DFT results

- bond scission in CH3OH* to give CH3* and OH* on Mo(110) with a pre-existing CO adlayer of density 7.1 nm⁻², 1.12 nm² surface supercell: harmonic transition-state theory on r2SCAN+rVV10//rev-vdW-DF2 (remark: the same calculation in rev-vdW-DF2 missed its lab check on clean surfaces' barriers; a lower path, on which other bonds change too, may exist; any barrier to entering the layer is left out) log10(reaction probability per collision from the gas) at 300 °C, site blocking by the layer ignored -2.0